Computed values

Zr3RhGa3Ge2 [P-62m]
functional: r2SCAN
Ga 4p electron count per atom (filled states): 2.2
mean energy of the filled gallium 4p states measured from the Fermi level: -4.23 eV
Ge 4s electron count per atom (filled states): 1.2
mean energy of the filled germanium 4s states measured from the Fermi level: -9.83 eV
Ge 4p electron count per atom (filled states): 2.9
mean energy of the filled germanium 4p states measured from the Fermi level: -3.97 eV